Simulation summary

LDA predicts that bismuth(I) iodide (space group F4̄3m) (remark: doubtful: it includes the strain energy of another functional's geometry) has an energy relative to the C2/m (form 1) structure of 883.9 meV/atom.